{"formula": "otherwise H-covered Si(001)-2×1", "case": "reaction SiCl4(g) → SiCl3* + Cl* (dissociative adsorption; SiCl3 goes to the Ge atom and Cl to the Si atom) at the two atoms of one dimer (bare Si and bare Ge), 2.36 nm² cell", "xc": "rev-vdW-DF2//r²SCAN+rVV10", "remark": "not checked against measurements", "adsorption energy before reaction (negative if bound) [eV]": -0.40, "reaction energy (from the separated reactants to the product) [eV]": -2.16}
{"formula": "α-quartz SiO2(0001) with 9.7 geminal silanols per nm²", "case": "etch step (*O)2SiF(OH) + H2O(g) → (*O)SiF(OH)2 + *OH (H2O breaking the Si-O back bond), 1.44 nm² cell", "xc": "ωB97M-V//r²SCAN+rVV10 with a CCSD(T) cluster correction", "remark": "not checked against measurements", "adsorption energy before reaction (negative if bound) [eV]": -0.52, "reaction energy (from the separated reactants to the product) [eV]": 0.00}
{"formula": "hydroxylated monoclinic HfO2(001), with 7.6 bridging OH per nm²", "case": "reaction O-H* + AlMe3 → O-AlMe2* + CH4 (first ligand exchange), 1.06 nm² cell", "xc": "rev-vdW-DF2//r²SCAN+rVV10", "remark": "not checked against measurements", "adsorption energy before reaction (negative if bound) [eV]": -1.53, "reaction energy (from the separated reactants to the separated products) [eV]": -2.26, "reaction energy (from the separated reactants to the separated products, at the best site found) [eV]": -3.03, "reaction energy (from the separated reactants to the adsorbed products, before desorption) [eV]": -2.48, "desorption energy of the gaseous product [eV]": 0.22}
{"formula": "2×1 reconstruction of the clean Si(001) surface", "case": "reaction C2H2(g) → C2H2* (addition to dangling bonds; one C atom bonds to each site) at neighbouring atoms of two dimers in one row (bare Si and bare Si), 2.36 nm² cell", "xc": "HSE06-D3(BJ)//r²SCAN+rVV10", "remark": "not checked against measurements", "adsorption energy before reaction (negative if bound) [eV]": -0.74}